Computed values

formula, symmetry, functional, result
ZrWB4, Cmmm, r²SCAN, theoretical density 8.88 g cm⁻³; cohesive energy E_c 6.96 eV per atom; DOS at E_F 0.231 per eV per atom
Mn2PdBi2, P3m1, r2SCAN+rVV10, theoretical density 9.32 g cm⁻³; energy relative to competing phases 47 meV per atom; cohesive energy E_c 3.48 eV per atom; DOS at E_F 0.41 per eV per atom
MgBeSe₂, P4/nmm, r2SCAN+rVV10, theoretical density 3.57 g cm⁻³; energy relative to competing phases 315 meV per atom; cohesive energy E_c 3.67 eV per atom
BaPd₃Si₅, C2/m, r²SCAN, theoretical density 5.69 g cm⁻³; energy relative to competing phases 36 meV per atom; cohesive energy E_c 4.69 eV per atom; DOS at E_F 0.28 per eV per atom